DFT results

## Ta$_{2}$Ba$_{3}$LiO$_{9}$ [#164], Ru dopant on a Ta site, sublattice concentration 1/6
DFT-PBEsol results
density of states within about 0.4 eV of the Fermi level: 0.408 states/eV per atom

## InSnAuSe$_{3}$ [#63], Pb dopant on a Sn site, sublattice concentration 1/6
DFT-PBEsol results
substitution energy: -0.04 eV

## Ga$_{2}$SeS [#164]
PBEsol+D3(BJ) results
calculated smallest direct gap: 1.258 eV

## CuAuSeS$_{3}$(001) surface [#11], film 22.9 angstroms in thickness
hybrid DFT (HSE06) results
calculated band gap: 1.25 eV

## Ag$_{4}$Ca$_{3}$BaSe$_{2}$Te$_{2}$F$_{4}$ [#107]
DFT (r2SCAN) results
volume: 20.7 Å³/atom

## ZnFe$_{4}$W [#216], Au dopant on a Fe site, sublattice concentration 1/16
DFT-PBEsol results
density of states within about 0.4 eV of the Fermi level: 0.943 states/eV per atom
spin polarisation near the Fermi level: -9.27 %
net spin moment of the cell: 19.38 μB
largest spin moment on one atom: 1.544 μB

## GaPt$_{10}$Ir$_{2}$Mn$_{3}$ [#25], two dopants in close proximity
hybrid DFT (HSE06) results
density of states within about 0.4 eV of the Fermi level: 0.464 states/eV per atom
spin polarisation near the Fermi level: 10.20 %
net spin moment of the cell: 14.18 μB
largest spin moment on one atom: 4.342 μB

## Au$_{7}$PtTi [#44]
DFT-PBEsol results
volume: 16.6 Å³/atom

## Ni$_{2}$CoV$_{3}$(110) surface [#123], film 3.5 angstroms in thickness
hybrid DFT (HSE06) results
remark: doubtful: it includes the strain energy of another functional's geometry
surface energy: 2.82 J/m2

## RbFeMo2O8 [P-3], (10-10) surface, 4.9 Å film
DFT-PBEsol results
remark: not the ground state
electron affinity: 6.25 eV

## Pt$_{4}$RuW$_{5}$ [#123]
DFT (r2SCAN) results
energy of formation: -0.14 eV/atom

## HgCu$_{2}$GeTe$_{4}$ [#31]
WC results
calculated band gap: 0.00 eV